Computed values

ωB97X-D3(BJ) predicts that the product adduct in the gas-phase ligand-exchange reaction of TaH$_{2}$I$_{3}$ with AlH$_{3}$ to give TaH$_{3}$I$_{2}$ and AlH$_{2}$I (S = 0) has an aluminum–iodine distance for the bond that the reaction forms of 2.47 Å and an Al–I Mayer BO (bond made in the reaction) of 1.13.
HSE06 gives H at an interstitial site neighboring an Y-on-Hf substitution in HfSiO$_{4}$ (space group I4$_{1}$/amd, No. 141) (charge -1, spin 1/2, about C1 symmetry, nucleus: H with 2 Si at 1.87 to 1.97 Å, 4 O at 1.90 to 2.11 Å and 1 Y at 2.71 Å, part of the defect and with the most spin) (remark: this charge is never the stable one) an isotropic component of the ¹H hyperfine tensor of 1233 MHz, an electron–nuclear dipolar coupling A$_{dip}$ of ¹H (A∥ = A$_{iso}$ + 2A_dip) of -4.40 MHz, a local spin population from Voronoi analysis of 0.597 electrons, a PAW-sphere s spin population of the atom of 0.322 electrons and a p contribution to the site's PAW-sphere spin magnetisation of 0.002 electrons.
HSE06 on r2SCAN geometries predicts that an O atom (bonded to 3 In and 1 Zn at 2.06 to 2.30 Å) in amorphous In-Zn oxide (In:Zn = 2:1) (defect-free, quenched sample 6) (remark: such values missed their lab check; a learned potential made the glass) has an electric quadrupole coupling constant C_Q of the O-17 nucleus of 1.65 MHz.
r2SCAN predicts that an O atom (bonded to 2 Ga and 1 Zn; 3.92 Å from the defect) at an O vacancy holding two H (charge 0; as two H on metals; the missing O was bonded to 2 Ga and 1 Zn; nearest metals Ga at 1.7 Å, Ga at 1.9 Å, Zn at 2.0 Å, Zn at 3.0 Å and Ga at 3.1 Å) in amorphous Ga-Zn oxide (Ga:Zn = 2:1) (remark: such values missed their lab check; a learned potential made the glass) has an electric quadrupole coupling constant C_Q of the O-17 nucleus of 3.28 MHz and an asymmetry parameter η of the electric field gradient tensor of 0.62.
LAK with a full core hole on r2SCAN geometries gives an O atom (of a hydroxyl; neighbours In at 2.10 Å (which has 5 O), Zn at 2.14 Å (4 O), Zn at 2.23 Å (4 O); H at 0.975 Å; 0.97 Å from the defect) at interstitial H (charge +1; as a hydroxyl; nearest metals Zn at 2.3 Å, Zn at 2.6 Å, In at 2.7 Å, Ga at 2.7 Å and Zn at 2.7 Å) in a-InGaZnO$_{4}$ model prepared by cooling at 270 K/ps (remark: such values missed their lab check; a learned potential made the glass) an O K-edge absorption onset shift relative to the same atom without the defect of 1.72 eV and an O K-edge absorption centroid shift relative to the same atom without the defect of 0.49 eV.
HSE06-D3//r2SCAN+rVV10 predicts that HCOOH on the bare (0001) facet of hexagonal La$_{2}$O$_{3}$ (coverage 0.83 per nm², reacted: split into CHO2 (on La) and H (on O), 1 O-H bond opened) (remark: other products may be lower) has an energy change on reactive adsorption of the gas-phase molecule (negative if exothermic) of -2.00 eV.
PBEsol ΔSCF on r2SCAN+rVV10 geometries predicts that a C atom (in C3H9Si; bonded to 3 H and Si; C-Si 1.85 Å) of reacted SiMe3Cl (split into C3H9Si (on O) and Cl (on Y)) on Y$_{2}$O$_{3}$(111) (bixbyite, fluorinated, bridging F at 3.1 nm⁻²) (surface coverage 0.52 nm⁻²) (remark: not checked against measurements; other products may be lower) has a C 1s core-level shift with respect to C bound to 3 H and Si in gaseous trimethylchlorosilane of -1.20 eV.
CCSD(T)//ωB97X-D3(BJ) gives the reaction of Sn(CH$_{3}$)Cl$_{3}$ with HCl to form SnCl$_{4}$ and CH$_{4}$ in the gas phase (remark: the same calculation in ωB97M-V missed its lab check on activation energies; its basis overbinds saddles with such heavy atoms, so the barrier is probably too low) an activation enthalpy at 298 K relative to the separated reactants on the singlet surface of 152.3 kJ mol⁻¹.
rev-vdW-DF2 predicts that Mo((CH3)3CN)2Cl2 adsorbed on Mo(110) precovered with 24.0 B per nm² (1.75 nm² of surface per periodic cell) (remark: an adsorbed state may be short-lived; the search may have missed a lower arrangement of the layer) has a Bader charge on the adsorbate (net) of -2.90 e, an adsorption-induced work function shift Δφ of -0.87 eV and a highest harmonic vibrational frequency of the adsorbate of 3097 1/cm.
HSE06 gives Mo at an interstitial site in rhombohedral LaAlO$_{3}$ (remark: a lower state may be missing; the guest may have taken a host atom's site; a further charge may be stable; this method missed its lab check) a most positive thermodynamically stable charge state of 6 e.
r2SCAN predicts that a Ga atom (bonded to 4 O; 3.52 Å from the defect) at an O vacancy holding one H (charge +1; as H on metal; the missing O was bonded to 1 In and 2 Ga; nearest metals Ga at 1.9 Å, Ga at 2.5 Å, In at 2.6 Å, In at 2.9 Å and Ga at 3.6 Å) in indium gallium oxide (amorphous, 2 In per 1 Ga) (remark: such values missed their lab check; a learned potential made the glass) has a ⁷¹Ga C_Q of 16.1 MHz and an asymmetry parameter η of the electric field gradient tensor of 0.57.
rev-vdW-DF2 gives gaseous Os(C9H12)(C6H10)(CO) (C9H12 has SMILES C1=CC2CC=CC(C1)C2, C6H10 has SMILES C=C(C)C(=C)C) (from the crystal with space group P-1, 2 formula units per primitive cell, hypothetical packing copied from the Ru analogue) a dipole moment of 3.07 D, a harmonic frequency of the softest vibrational mode of 60 1/cm and a mean Os–C bond distance of 2.190 Å.
r2SCAN-D4/SMD//B3LYP-D4 predicts that aqueous acid attack by H$_{3}$O⁺ on cluster-modeled Ga$_{2}$O$_{3}$ (Ga(OH)F(H$_{2}$O)-OGa(OH)$_{2}$(H$_{2}$O)) with hydrolytic Ga-O bond rupture (reactants plus 3 explicit H2O, etchant conc. 1 M, hydrolysis route) (remark: this method missed its lab check; the change with temperature is unreliable; the metal has fewer neighbors than in many solids, so may react far more easily than its film; the metal may hold too few waters; ωB97M-V's barriers on metals are below measured ones; forms with a further bridge, which can be much lower, were left out) has a log10 of the Eyring rate constant per bond (s⁻¹) at 80 °C and 1 M etchant of 5.4 and a log10 of the Eyring rate constant per bond (s⁻¹) at 160 °C and 1 M etchant of 6.6.
r2SCAN+rVV10 predicts that a V_S–F complex near the a-Al$_{2}$O$_{3}$/1L-MoS$_{2}$ interface (z = 1.5 Å into the MoS$_{2}$ monolayer, with z = 0 at interface 1) (remark: one site in one model; not checked against measurements) has a passivation ΔE referenced to molecular F$_{2}$, midgap Fermi level of single-layer MoS$_{2}$, negative if exothermic of -3.88 eV and a passivation reaction energy (negative if exothermic) from HF, releasing 1/2 H2 (Fermi level at mid-gap of monolayer MoS2) of -1.06 eV.
rev-vdW-DF2//r2SCAN+rVV10 predicts that the reaction Ga (adatom) + As (top layer) → Ga (top layer) + As (adatom) (an adatom's exchange into the top layer) on clean Si(001)-(2×1) surface with As as the topmost atomic layer (cell cross-section 2.36 nm² parallel to the surface) (remark: not checked against measurements) has a reaction energy, E(products) − E(reactants) of 0.46 eV.
one-shot HSE06 on r2SCAN+rVV10 orbitals and geometries predicts that an isolated slab with 6 metal-atom layers built from bulk ferroelectric Pca21 ZrO$_{2}$ in the (001) orientation (P along [001], 1×2 supercell, 2 each of OH⁻ on the (+) polar surface and H⁺ on the (−) polar surface, Zr-site doping with 2 In plus 1 O vacancy per 53 Å² supercell, In in cation layer 1 counted from the (+) surface) (remark: not checked against measurements; includes a lasting rearrangement of the host; sensitive to the arrangement of H; the k-mesh can miss a band edge) has an ionization energy I at the face with positive polarization charge of 8.14 eV, an ionisation potential at the negatively polarised face of 6.51 eV, an E$_{vac}$ − E$_{CBM}$ at the positive polar face of 3.68 eV, an electron affinity χ of the negatively poled surface of 2.05 eV and a calculated E$_{g}$ (counting any surface states) of 4.5 eV.